DFT results

Task: estimate the HSE06 hybrid DFT result for CaMg2Bi2 in P-3m1, No. 164.
Answer: energy of formation -0.7 eV per atom

Task: estimate the r2SCAN+rVV10 result for Sr2Mg12Ag7 in P-6, No. 174.
Answer: energy of formation -0.1 eV per atom